Simulation summary

ωB97M-V//r2SCAN+rVV10 predicts that HfCl₄/InP(110), clean surface (coverage 0.68 per nm², intact) (remark: the same calculation in r2SCAN+rVV10 missed its lab check) has an energy of adsorption, negative when adsorption is favorable of -1.59 eV.

r2SCAN+rVV10 gives wurtzite-structure GaN with 16.7% of its cation sites occupied by Sc ((0001) film at -3% biaxial strain, one quasi-random Ga40Sc8N48 cell) an average volume per cation of 22.64 Å^3, a ratio of the c to the a lattice parameter of 1.692, an average internal parameter u of 0.3704 and a mean biaxial stress (tension positive) of -12.3 GPa.